First-principles data

## substrate-free film comprising 5 (111) cation planes of the cubic HfO₂ crystal (P4̄3m), at -3% biaxial strain, bare, held to its symmetry
one-shot HSE06 on r2SCAN+rVV10 orbitals and geometries results
remark: not checked against measurements; keeps its phase only while its symmetry is held; the k-mesh can miss a band edge
ionisation energy of the positively polarised face: 7.69 eV
E_vac − E_VBM at the negative polar surface: 8.27 eV
electron affinity (positive polarization face): 1.87 eV
depth of the conduction band minimum below the vacuum level of the negative polar face: 2.45 eV
calculated band gap (counting any surface states): 5.8 eV

## CH₃CNHCH* on Ru(101̄5)
rev-vdW-DF2 results
remark: this method missed its lab check; some starts fell apart, so it may be short-lived
formation energy referenced to gas-phase CH₄, NH₃ and H₂: 2.15 eV

## β-Si₃N₄(0001) with a mixed termination of 6.0 OH nm⁻² and 6.0 NH nm⁻², etch step (*N)SiF3 + HF(g) + HF(g) → *NH + HF(g) + SiF4(g) (HF breaking the last Si-N back bond, with a second HF as the proton's relay; once the site has reacted with 2 HF), lateral cell size: 1.50 nm²
transition-state theory on HSE06-D3(BJ)//r2SCAN+rVV10 with a CCSD(T) cluster correction results
remark: r2SCAN+rVV10 missed its lab check on barriers; the surface is metastable, as it has a lower form
common logarithm of the rate coefficient in s⁻¹ for crossing the barrier from the adsorbed state at 25 °C: -16.8
common logarithm of the rate coefficient in s⁻¹ for crossing the barrier from the adsorbed state at 250 °C: -4.5
common logarithm of the rate coefficient in s⁻¹ for crossing the barrier from the adsorbed state at 600 °C: 1.9

## W-for-Ti substitution in amorphous TiN, averaged over sites
r²SCAN results
remark: not checked against measurements; a learned potential made the glass; sites were chosen for an easy hop of the host's atom
binding energy with an adjacent titanium vacancy, positive when binding is favorable: -0.04 eV

## α-quartz SiO₂ (P3₂21), interstitial H atom adjacent to substitutional C on the Si site (Hᵢ–C_Si), charge 0, spin 1/2, about C1 symmetry, nucleus: H with 1 O at 0.96 Å, part of the defect, 2.52 Å from the atom with the most spin
HSE results
remark: this charge is never the stable one
¹H A-tensor principal component of least magnitude: -2.35 MHz
¹H principal hyperfine coupling constant (intermediate in magnitude): -3.32 MHz
largest-magnitude eigenvalue of A(¹H): 5.21 MHz

## COH* on Mo(110)
rev-vdW-DF2 results
shortest C–Mo bond length between adsorbate and surface: 2.09 Å
adsorbate C–O bond length: 1.37 Å
adsorbate O–H bond length: 0.98 Å

## SiGe (F-43m) with Bi on 0.926% of the Si sites (2.2×10²⁰ cm⁻³), ordered alloy, periodic array of neutral dopants, at the undoped r2SCAN lattice, no spin-orbit coupling
r²SCAN results
remark: not checked against measurements
ratio of doped to pristine band group velocity at the Fermi level, with supercell folding corrected for: 0.95
spectral weight retained by the unfolded band at E_F: 94 %
relative Bi weight in the band's Fermi-surface states: 3.1 %
fraction of the band on the replaced host atom prior to doping, at the Fermi surface: 0.4 %

## Cl-adsorbed Ge(100) (θ = 12.5 Cl/nm², clean starting surface: p(2×2), buckled dimers), in-plane supercell area: 1.28 nm2
rev-vdW-DF2//r2SCAN+rVV10 results
remark: a rebuilt layer, which a real surface needn't reach; r2SCAN+rVV10 missed its lab check on level shifts
vacuum level offset between the modified and unmodified surfaces (modified minus unmodified), referenced to the bulk-like region of the slab: 1.58 eV

## amorphous indium gallium zinc oxide with an atomic ratio of In:Ga:Zn = 1:1:4, Ga atom (bonded to 4 O; 3.97 Å from the defect) (the higher in coupling of 2 such) at an O vacancy holding one H (charge -1; as H on metal; the missing O was bonded to 4 Zn; nearest metals Zn at 1.5 Å, Zn at 1.7 Å, In at 2.1 Å, Zn at 2.7 Å and Zn at 3.3 Å)
r²SCAN results
remark: such values missed their lab check; a learned potential made the glass; it may ionize in a larger cell; metals trap two of the electrons, and in HSE06 such forms are almost never as stable as charge +1
⁷¹Ga QCC (C_Q): 15.1 MHz
quadrupole asymmetry parameter η: 0.56

## electron-induced dipolar dissociation of gaseous WOCl into O⁻ and WCl⁺
r2SCAN-D4//ωB97X-D3(BJ) results
remark: not checked against measurements
0 K thermochemical limit for the reaction: 14.15 eV

## Zr(NMe2)4 adsorbed on Ir(111), with a quarter layer of O in fcc hollows (2×2), coverage 0.98 × 10¹⁴ cm⁻², molecular state
r2SCAN+rVV10 results
shortest bond from adsorbate Zr to surface Ir: 2.79 Å
shortest bond from adsorbate Zr to surface O: 2.26 Å
shortest bond from adsorbate N to surface Ir: 2.16 Å
largest Zr-N bond length change upon adsorption: 0.370 Å
largest C-N bond length change upon adsorption: 0.035 Å
largest C-H bond length change upon adsorption: -0.016 Å

## glassy Al₂O₃, reaction Al-O + H2O → Al-OH + H-O of one molecule with one Al-O bond, for one representative 1.79 Å Al–O bond, attacked Al coordinated by 4 O, leaving O by 3 Al, at 125° and 134° to the breaking bond
r2SCAN+rVV10 results
remark: this method missed its lab check on reaction energies; a learned potential made the glass; other bonds change too; the search is unsure in glasses with a metal; the attacked bond doesn't fully break
reaction free energy (25 °C, 1 bar of each gas): 1.03 eV
reaction free energy (400 °C, 1 bar of each gas): 1.71 eV
reaction free energy (900 °C, 1 bar of each gas): 2.58 eV

## gaseous ZrF4(CO), name: carbonyltetrafluorozirconium
r2SCAN-D4//ωB97X-D3(BJ) results
remark: not checked against measurements; DFT may falsely share the charge between the ion's pieces
adiabatic IP (cation fragments into a weakly bound complex): 11.80 eV

## bixbyite In₂O₃, substitutional Ti on the In site (Ti_In), charge +1, on the In site with 6 O at 2.13 to 2.23 Å, atom: O with 1 Ti at 1.97 Å and 3 In at 2.22 to 2.32 Å, 2.0 Å from the defect
PBEsol ΔSCF on r2SCAN geometries results
remark: such values missed their lab check
O 1s core-level binding energy shift from the defect-free crystal: 0.38 eV

## the aqueous cleavage of the Si-H bond of Si(GeH3)2(OH)-H (a cluster model of SiGe) by OH⁻, 3 further explicit waters, etchant at 1 mol/L, associative path
ωB97M-V/SMD//B3LYP-D4 results
remark: this method missed its lab check; the change with temperature is unreliable
activation free energy at 80 °C (largest rise from the reactants or any earlier minimum): 59.2 kJ/mol
log10 of the Eyring rate constant per bond (s⁻¹) at 80 °C and 1 M etchant: 4.1

## LuPd2Si (Pnma), r2SCAN structure, axes c < b < a
LAK results
mean Fermi velocity v_F: 4.21 ×10⁵ m/s

## fluorine-passivated Si₀.₅Ge₀.₅(100)-2×1 surface with a single F bonded to every dimer atom, etch step (*Ge)(*GeF)(*Si)SiF + F2(g) → (*Ge)(*GeF)SiF2 + *SiF (F2 breaking the Si-Si back bond), initial d(Si–F) = 1.59 Å, d(Si–Si) = 2.35 Å, d(Si–Ge) = 2.39 and 2.47 Å at the reacting Si, 2.35 Å bond cleaved, 1.22 nm² supercell
r2SCAN+rVV10 results
remark: one random arrangement of the alloy
dipole moment change Δμ_z per cell (z pointing out of the surface, after minus before the step, any volatile product removed): -0.02 e Å

## Al(CH3CH(CH2)CH3)I2 adsorbed on Al-terminated θ-CuAl2(001)
rev-vdW-DF2 results
adsorption-induced change in zero-point energy: 0 eV
Bader charge on the adsorbate (net): -1.01 e
change in work function due to adsorption of one adsorbate per 1.46 nm²: 0.12 eV
highest harmonic wavenumber of the adsorbate: 2998 cm⁻¹

## CH₃CH₂CH₂C(a) → CH₃CH₂CHC(a) + H(a) on RhAl(110)-Al/Rh
RPBE//rev-vdW-DF2 results
activation energy from the adsorbed reactant: 0.81 eV

## m-ZrO₂ (P21/c) with 12.5 cat.% Ce filling consecutive cation layers one by one along the polar phase's a axis, σ = 0, Zr₂₈Ce₄O₆₄ supercell
r²SCAN results
remark: not checked against measurements
energy relative to the polar orthorhombic Pca2_1 phase: -32.0 meV per formula unit

## gas-phase reaction Rh(CH2CHCH2)3 → Rh(CH2CHCH2) + CH2CHCH2CH2CHCH2
r2SCAN-D4//PBE0-D3(BJ) results
remark: the same calculation in ωB97M-V missed its lab check on main-group barriers; the saddle lies below the separated products
enthalpy barrier at 298 K for one step: 117.2 kJ/mol

## tetragonal (P42/nmc) HfO2 with Te on 3.12% of the cation sites, stress-free, one quasi-random Hf31TeO64 cell
r²SCAN results
remark: not checked against measurements; the tetragonal cell is distorted, and is tetragonal only on average; the cell is held, and may deform if free
average ion-clamped dielectric constant ε_∞: 4.78

## TiN(111), with a full layer of O in the places of the next N, and H on one O in three, reaction O-H* + MoO2Cl2 → O-MoO2Cl* + HCl at a full inhibitor layer of trimethoxy(propyl)silane (bound by Si(nPr)(OMe)3 + H* → SiC5H13O2* + CH4O; 1.8 per nm²), 1.62 nm² cell
r2SCAN+rVV10 results
remark: not checked against measurements; other bonds change too
reaction energy from the separated reactants to the separated products: -0.09 eV

## hydroxylated monoclinic ZrO2(-111), with 2.3 terminal OH, 2.3 bridging OH and 2.3 H2O per nm², band of the free O-H stretch of hydrogen-bonded OH2 bonded to Zr (3 modes per cell), 1.3 nm² cell
rev-vdW-DF2 results
remark: not checked against measurements
out-of-plane IR intensity per cell: 0.6 km/mol

## H loss from adsorbed SiHCl₃ to give SiCl₃* and H* on the Ni/Si termination of NiSi(111) in the presence of preadsorbed Si (2.6 atoms nm⁻²), periodic surface cell of 1.16 square nanometres
harmonic transition-state theory on r2SCAN+rVV10//rev-vdW-DF2 results
remark: the same calculation in rev-vdW-DF2 missed its lab check on clean surfaces' barriers; may be too fast, as any rise to the separated fragments isn't counted
log10 of the forward rate constant in s⁻¹ at 200 °C: 7.2
log10 of the forward rate constant in s⁻¹ at 300 °C: 8.0
log10 of the forward rate constant in s⁻¹ at 400 °C: 8.6
log10 of the fraction of gas-phase collisions with the surface that lead to reaction at 300 °C: -4.7

## the gas-phase dissociative ionization e⁻ + Ti(SiH3)(OMe)3 → Ti(SiH3)(OMe)2⁺ (rearranged) + OCH3 + 2 e⁻
PBE0-D3(BJ)//ωB97X-D3(BJ) results
remark: not checked against measurements; a ground state's spin is unsure
0 K thermochemical limit for the reaction: 10.95 eV

## Cl⁺ fragment ion production via e⁻ + WCl(NH₂) → W(NH₂) + Cl⁺ + 2e⁻ in the gas phase
PBE0-D3(BJ)//ωB97X-D3(BJ) results
remark: not checked against measurements; a ground state's spin is unsure
0 K thermochemical limit for the reaction: 17.81 eV

## reaction MoH2Cp2* → MoH2(cyclo[CCHCHCHCH])(Cp)* + H* on Si-terminated tetragonal MoSi2(112)
RPBE//rev-vdW-DF2 results
remark: the surface itself rearranges; the barrier may be too low, as DFT didn't follow the whole path; a much lower path may exist
activation energy from the adsorbed reactant: 1.61 eV
transition-state energy referenced to the vapor-phase reactant: 1.51 eV

## loss of F⁻ from CH₃F on gas-phase electron attachment to leave neutral CH₃
PBE0-D3(BJ)//ωB97X-D3(BJ) results
remark: not checked against measurements
0 K thermochemical limit for the reaction: 1.39 eV

## gaseous ZnH(OEt), name: ethoxohydridozinc
ωB97M-V//ωB97X-D3(BJ) results
remark: not checked against measurements; the ion is at best metastable
adiabatic electron affinity EA_ad: -0.10 eV
vertical electron detachment energy of the anion: 0.81 eV

## Cl-loss channel forming IrCl₃⁻ in DEA to gaseous IrCl₄
r2SCAN-D4//ωB97X-D3(BJ) results
remark: not checked against measurements; a ground state's spin is unsure
0 K thermochemical limit for the reaction: -0.47 eV

## polar orthorhombic ZrO₂ whose cation sites are 6.25% Al and 6.25% Gd, with 3.12% of the O sites vacant to compensate, fully relaxed Zr₂₈Al₂Gd₂O₆₂ supercell, one special quasi-random structure
r2SCAN+rVV10 results
remark: a more distorted form of the stress-free polar phase is lower
mass per unit volume: 5.949 g/cm³
effective polar phonon wavenumber: 291 cm⁻¹